CuAu-type NbIr, W-for-Ir substitution (W_{Ir}), 1-in-16 replacement by PBEsol => electronic density of states near the Fermi level (within about 0.4 eV) 0.809 states/eV per atom